First-principles data

K2TiTaO6 (#225)
functional: SevenNet-l3i5 (machine-learned potential)
bulk modulus: 160 GPa

CsRb3Sb2F10 (#38)
functional: r2SCAN meta-GGA
density ρ: 4.350 g/cm3
mean nearest-neighbour distance: 2.259 angstrom
cell length a: 6.901 angstrom
lattice parameter b: 6.486 angstrom
lattice constant c: 14.03 angstrom
mean separation ⟨d⟩ between rubidium and its 5 closest neighbors: 2.914 angstrom